La2CuAuZn4SnGe (Amm2); AM05 (remark: doubtful: it includes the strain energy of another functional's geometry); ΔEf: -0.49 eV atom⁻¹
Al5Ge3 (P1); MACE-MPA-0 (machine-learned potential); ΔEf: 0.12 eV atom⁻¹
TiRh2 (Cmmm); GGA-PBEsol; ΔEf: -0.72 eV atom⁻¹
W2HfSi2C5 (P3m1); BLYP (remark: doubtful: it includes the strain energy of another functional's geometry); ΔEf: 0.12 eV atom⁻¹
Ti2Si3C5 (P3m1); MACE-MPA-0 (machine-learned potential); ΔEf: -0.13 eV atom⁻¹
ordered Ba1.5Sr0.5PtI (Pm); PET-MAD-S 1.6 (machine-learned potential); ΔEf: -1.38 eV atom⁻¹
ordered Mg0.5Zn0.5GeAs2 (I-4); TM; ΔEf: -0.16 eV atom⁻¹
ordered Hf0.5Ti0.5IrZnGa (P-4m2); r²SCAN+SOC (remark: doubtful: it includes the strain energy of another functional's geometry); ΔEf: -0.56 eV atom⁻¹
CaZn2PCl3 (Pm); r²SCAN; ΔEf: -1.38 eV atom⁻¹
BaCa3Te4 (Cmmm); GGA-PBEsol; ΔEf: -1.66 eV atom⁻¹
ordered AgGaSe0.5Te1.5 (C2); r²SCAN; ΔEf: -0.38 eV atom⁻¹
YCdSi (P-62m); HSE; ΔEf: -0.50 eV atom⁻¹
ordered SnS0.5Se0.5 (R-3m); DFT-LDA; ΔEf: -0.48 eV atom⁻¹
ZrCu2Ga (P4/mmm); BEEF-vdW (remark: doubtful: it includes the strain energy of another functional's geometry); ΔEf: -0.17 eV atom⁻¹
VCr3W2 (Amm2); WC (remark: doubtful: it includes the strain energy of another functional's geometry); ΔEf: 0.00 eV atom⁻¹
monoclinic BaCO3; MACE-MPA-0 (machine-learned potential); ΔEf: -2.44 eV atom⁻¹; vs observed: BaCO3 (Pnma): formation enthalpy -1218.8 kJ/mol (298 K)
SrPbMo2O8 (I-4); GGA-PBEsol; ΔEf: -2.26 eV atom⁻¹
ZnCd4S2Te3 (R3m); MACE-MPA-0 (machine-learned potential); ΔEf: -0.52 eV atom⁻¹
Ba2P2O7 (C2/m); r²SCAN; ΔEf: -2.91 eV atom⁻¹
Tl2Ga2AlAs5 (I-4m2); PET-OMAD-S (machine-learned potential); ΔEf: -0.12 eV atom⁻¹
IrRhPt10 (I4/mmm); vdW-DF3-opt2; ΔEf: 0.01 eV atom⁻¹
ordered Ta0.25Nb0.75Pd2 (C2/m); r²SCAN; ΔEf: -0.45 eV atom⁻¹
Ga6P3As2Sb (Pmm2); PET-MAD-S 1.6 (machine-learned potential); ΔEf: -0.41 eV atom⁻¹
TiVPd2Si4 (P4/mmm); GGA-PBEsol; ΔEf: -0.52 eV atom⁻¹
CrNbC2 (Pmm2); r²SCAN; ΔEf: 0.03 eV atom⁻¹
tetrarooseveltite (BiAsO4); r²SCAN+rVV10; ΔEf: -1.50 eV atom⁻¹; vs observed: BiAsO4 (phase not stated): formation enthalpy -795.21 kJ/mol (298.15 K)
ZnInGaGeN4 (Pm); GGA-PBEsol; ΔEf: -0.21 eV atom⁻¹
ordered Cd0.6Hg0.4Se0.6Te0.4 (Cm); PET-OMat-S (machine-learned potential); ΔEf: -0.40 eV atom⁻¹
Ti3Zn2Al (P4/mmm); HSE (remark: doubtful: it includes the strain energy of another functional's geometry); ΔEf: -0.25 eV atom⁻¹
TlMgAlCl6 (P312); GGA-PBEsol; ΔEf: -1.58 eV atom⁻¹
CaGa4O7 (C2/c); GGA-PBEsol; ΔEf: -2.14 eV atom⁻¹
TaNbAu8 (Cmmm); HSE; ΔEf: -0.06 eV atom⁻¹